Task: estimate the GGA-PBEsol result for Ga5N2P3 in #44 (remark: without LO-TO splitting).
Answer: maximum zone-center phonon frequency (no LO-TO splitting) 567 cm^-1